LAK on r2SCAN geometries predicts that an O atom (bonded to 2 In and 2 Zn; 2.49 Å from the defect) at an O vacancy with two H 4.1 and 4.2 Å away (charge 0; as two H on metals; the missing O was bonded to 4 In; the metals nearest to the vacant site are In at 2.3 Å, In at 2.6 Å, In at 2.6 Å, In at 2.8 Å and Zn at 3.0 Å) in amorphous InZnO_x (In/Zn = 1/2) (remark: such values missed their lab check; a learned potential made the glass) has an oxygen-17 quadrupolar coupling C_Q of 2.74 MHz. r2SCAN gives an O atom (bonded to 1 In, 2 Ga and 1 Zn; 2.30 Å from the defect) at an O vacancy (charge +2; the missing O was bonded to 1 In, 1 Ga and 1 Zn; nearest metals Ga at 2.0 Å, Zn at 2.3 Å, In at 2.8 Å, Ga at 3.1 Å and Zn at 3.1 Å) in non-crystalline In–Ga–Zn oxide with [In]:[Ga]:[Zn] = 1:4:1 (remark: such values missed their lab check; a learned potential made the glass; includes a lasting rearrangement of the glass) an oxygen-17 quadrupolar coupling C_Q of 2.44 MHz and an EFG asymmetry parameter η of 0.51. r2SCAN with semicore states gives an O atom (bonded to 3 In and 1 Ga at 1.90 to 2.28 Å) in amorphous InGaO_x (In/Ga = 1/2) (defect-free, melt-quenched sample 7) (remark: such values missed their lab check; a learned potential made the glass) an oxygen-17 quadrupolar coupling C_Q of 2.06 MHz. r2SCAN gives an O atom (bonded to 2 Ga and 1 Zn; 3.94 Å from the defect) at interstitial H (charge +1; as a hydroxyl; nearest metals Ga at 2.4 Å, Ga at 2.4 Å, Ga at 2.6 Å, Zn at 2.7 Å and Zn at 3.1 Å) in amorphous GaZnO_x (Ga/Zn = 5/1) (remark: such values missed their lab check; a learned potential made the glass; the sign means little, as η is near 1) an oxygen-17 quadrupolar coupling C_Q of -3.83 MHz and an EFG asymmetry parameter η of 0.95.